DFT results

crystal & case & functional & remark & result \\
\hline
SiH$_3$CH$_3$(ads) → SiH$_2$CH$_3$(ads) + H(ads) on tetragonal MoSi$_2$(112) (Si termination, Si precoverage 16.9 nm⁻²) & surface cell area 1.24 nm² & harmonic transition-state theory on r2SCAN+rVV10//rev-vdW-DF2 & the same calculation in rev-vdW-DF2 missed its lab check on clean surfaces' barriers; the layer has a lower arrangement that the search missed; the surface itself rearranges; counts from the reactant's rearranged layer & log10 of the reactive sticking coefficient at 300 °C -3.1 \\
elementary step CH$_3$CH$_2$OH* → CH$_2$CH$_2$OH* + H* on the Ru(0001) surface precovered by 1.9 chd nm⁻² & 1.59 nm² cell, chd: 1,3-cyclohexadiene & harmonic transition-state theory on RPBE//rev-vdW-DF2 & any barrier to entering the layer is left out & decadic logarithm of the reactive sticking coefficient at 300 °C in the absence of blocking by the layer -15.7 \\
reaction Co(acac)2* → Co(CH3C(O)CHC(CH2)O)(acac)* + H* on Co/Si-terminated CoSi(100) precovered with 14.1 Si per nm² & 1.56 nm² cell, acac: acetylacetonate & harmonic transition-state theory on r2SCAN+rVV10//rev-vdW-DF2 & the same calculation in rev-vdW-DF2 missed its lab check on clean surfaces' barriers; the surface itself rearranges; the slab's lower magnetic state isn't used; may be too fast, as any rise to the separated fragments isn't counted; may be bound too weakly, as this method favours another spin & log10 of the reactive sticking coefficient at 300 °C -0.1 \\
reaction Rh(C2H4)2(Cp)* → Rh(C2H4)(Cp)* + C2H4* on Rh(111) precovered with 12.7 H per nm² & surface cell area 1.57 nm² & harmonic transition-state theory on RPBE//rev-vdW-DF2 & any barrier to entering the layer is left out; only an estimate, as no saddle converged; may be too fast, as any rise to the separated fragments isn't counted & decadic logarithm of the reactive sticking coefficient at 300 °C in the absence of blocking by the layer -16.1 \\